First-principles data

MS0 run on Bi2O9Si3 in P63/m, mercury incorporated on the bismuth sublattice, site fraction 1/4 finished: total magnetization of the cell = 0.999 Bohr magnetons, maximum local spin moment = 0.158 Bohr magnetons
hybrid DFT (HSE06) run on RuPt2CuAl2 in P-4m2, neutral Al vacancy (site 2 of 2), 24-atom cell, from the pure elements (remark: doubtful: it includes the strain energy of another functional's geometry) finished: defect formation energy = 3.71 eV
PET-MAD-S 1.6 (machine-learned potential) run on intermetallic Sc2Cu2Sn (1 0 1) in P4/mbm, d_slab = 6.2 Å finished: surface energy = 1.53 J/m^2
DFT (r2SCAN) run on Sr2AuSb (strontium gold antimonide) in Fm-3m, (1 1 0) face, d_slab = 5.5 Å finished: surface energy = 0.55 J/m^2
DFT-PBEsol run on ZnAu11Ga9Sb9 (zinc gold gallium antimonide) in P31m finished: near-Fermi-level density of states (DOS, window half-width ≈ 0.4 eV) = 0.364 states/eV per atom
DFT (r2SCAN) run on intermetallic Au5Cu4Ga2 (0 0 1) in C2/m, d_slab = 9.6 Å finished: near-Fermi-level density of states (DOS, window half-width ≈ 0.2 eV) = 0.327 states/eV per atom
DFT (r2SCAN) run on AsCSc3 (1 0 0) in Cmcm, d_slab = 3.5 Å finished: near-Fermi-level density of states (DOS, window half-width ≈ 0.2 eV) = 1.043 states/eV per atom
hybrid DFT (HSE06) run on SrPb3Ge2Se8 in C2 (remark: doubtful: it includes the strain energy of another functional's geometry) finished: mixing enthalpy with respect to Ama2 Sr2GeSe4 and Ama2 Pb2GeSe4 = -7.081 meV atom⁻¹
r2SCAN+D3(BJ)-ATM run on RbAgInCl6 in C2, (100) surface, 10.4 Å film finished: surface energy = 0.20 J/m^2
DFT (r2SCAN) run on intermetallic Sc3PdGa5 in P31m, neutral native gallium interstitial, 27-site supercell finished: near-Fermi-level density of states (DOS, window half-width ≈ 0.4 eV) = 0.348 states/eV per atom
DFT (r2SCAN) run on MgHgZn2Te3Se in Cm finished: hole eff. mass (directional harmonic avg.) = 0.265 mₑ, mixing enthalpy with respect to I-42m MgHgZn2Se4 and I-42m MgHgZn2Te4 = 8.591 meV atom⁻¹
hybrid DFT (HSE06) run on intermetallic SrRhCoSn2 in P4/nmm finished: calculated VBM–CBM gap = 0.00 eV